Calculated properties

According to rev-vdW-DF2, the reaction RhO(MeCp)* → Rh(MeCp)* + O* on Rh(100) has a TS Rh···O distance (bond cleavage) of 2.79 Å, an absolute value of the transition-state imaginary frequency, frozen slab of 53 cm^-1, a transition-state net Bader charge of the adsorbate of -0.91 e and a ΔZPE‡ (forward) of -0.03 eV.